Computed values

amorphous SiO2 with 4.1 OH/nm², trimethylindium adsorbed on a full inhibitor layer of (dimethylamino)trimethylsilane (bound by SiMe3(NMe2) + H* → SiC3H9* + C2H7N; 2.8 per nm²), less one molecule per cell,, 1.45 nm² surface unit cell, gas-phase pressure of 10 Pa by transition-state theory on optB88-vdW//r²SCAN+rVV10 (remark: not checked against measurements; one patch of a glass that a learned potential made; the slab has a lower form; with estimated vibrations) -> log10 of the equilibrium site occupancy (fraction of sites) by the intact molecule at 250 °C, neglecting reactions -7.8
β-Si3N4(0001) with 6.0 OH and 6.0 NH per nm², tricarbonyl(trimethylenemethane)ruthenium adsorbed on a full inhibitor layer of bis(dimethylamino)dimethylsilane (bound by SiMe2(NMe2)2 + H* → SiC4H12N* + C2H7N; 2.0 per nm²), less one molecule per cell,, 1.50 nm² cell, gas at 10 Pa by transition-state theory on ωB97M-V//r²SCAN+rVV10 (remark: not checked against measurements; the slab has a lower form; with estimated vibrations) -> log10 of the equilibrium site occupancy (fraction of sites) by the intact molecule at 250 °C, neglecting reactions -7.1